{"compound": "SnSb3Te6", "space_group": "Cm", "system": "119Sn Mössbauer spectrum", "method": "r2SCAN+rVV10", "Sn IS vs. CaSnO₃ or SnO₂ [mm/s]": 2.87, "Mössbauer quadrupole splitting of tin [mm/s]": -0.11, "EFG Vzz (Sn) [×10²¹ V/m²]": 1.28, "ηQ(Sn)": 0.72}